First-principles data

Within HSE, CaCoCu₄O₆ [Pmm2] (remark: doubtful) is found to have a total magnetic moment per atom of 0.08 μB per atom.